Simulation summary

crystal; space group; system; experiment; theory; remark; result
Sc₂Pt₃Pd₃; Pmmm; -; -; SevenNet-l3i5 (machine-learned potential); without LO-TO splitting; highest phonon wavenumber at q = 0 (without LO–TO splitting) 260 1/cm
SiH₈; I4̄m2; under an applied pressure of 1 GPa; -; mTASK; doubtful; directional harmonic mean hole mass ⟨1/m_h*⟩⁻¹ 5.369 m_0
2H-niobium(IV) selenide; -; -; -; rVV10; -; density of states within about 0.2 eV of the Fermi energy 1.012 states/eV per atom
W3Pd2; I4/mmm; +2% biaxial strain in the (110) plane; -; EAM (force field); -; "total energy per atom referenced to zero strain 2.209 meV per atom; ⟨σ_∥⟩ (tension positive) 0.453 GPa"
Ir₁₂Co₂Ni; I4/m; +0.8% isotropic strain within the (001) plane; -; GGA-PBEsol; -; "unit cell dimension a 6.013 Å; unit-cell parameter c 11.22 Å; calculated density 20.33 g/cc; mean distance to the closest neighbouring atom 2.649 Å; shortest bond length from Ir to its first coordination sphere 2.644 Å; longest center-to-vertex distance in the Ir coordination polyhedron 2.736 Å"
Fe2TeSeS2; Pm; at 4 GPa; -; PBEsol+DMFT; -; calculated band gap 0.00 eV
LaCuGa₃; I4mm; -1% strain applied along the [110] axis; -; r²SCAN; -; "density of states within about 0.2 eV of the Fermi energy 0.286 states/eV per atom; total energy per atom referenced to zero strain 0.722 meV per atom; axial stress under uniaxial loading (tensile positive) -1.141 GPa"
AuCu2GaS4; Fmm2; -; -; GGA-PBEsol; -; density of states within about 0.4 eV of the Fermi energy 0.573 states/eV per atom
UPt₂Ge₂; P4/nmm; -; -; PET-OMat-S (machine-learned potential); -; average volume per atom 18.8 Å^3/atom
CoPtIr2Ge2Si6; Pm; -1% biaxial strain in the (001) plane; -; r²SCAN; -; "longest center-to-vertex distance in the Ge coordination polyhedron 3.087 Å; out-of-plane strain normal to (001) 1.502 %"
Sc₂ZnGeO₅; P3m1; -; -; HSE; -; "calculated minimum direct energy gap 3.251 eV; 50th-percentile optical transition energy 7.521 eV"
V2Rh2In; I4/mmm; on the lattice of Ta2Rh2In; -; mBEEF; -; density of states within about 0.2 eV of the Fermi energy 0.902 states/eV per atom
Co₇Ni₅; Pmm2; +3% [001] uniaxial strain, lateral dimensions fixed; -; GGA-PBEsol; -; "density of states within about 0.4 eV of the Fermi energy 1.170 states/eV per atom; DOS spin polarization near E_F -65.30 %; maximum local spin moment 1.727 Bohr magnetons; total energy per atom referenced to zero strain 9.507 meV per atom; axial stress under uniaxial loading (tensile positive) 9.291 GPa"
silver thioaluminate; Pna2₁; -; AgAlS2 (chalcopyrite, I-42d): band gap 3.13 eV; r2SCAN+SOC; -; calculated minimum direct energy gap 2.656 eV
Ti4AlN3; P63/mmc; +3% biaxial strain in the (10-10) plane, other dimensions held; unstrained Ti4AlN3 (P63/mmc): band gap 0 eV (a metal, no gap); HSE; -; calculated band gap 0.00 eV
Zr₄NiGa; P4/mcc; under an applied pressure of 6 GPa; -; r²SCAN; -; average volume per atom 18.5 Å^3/atom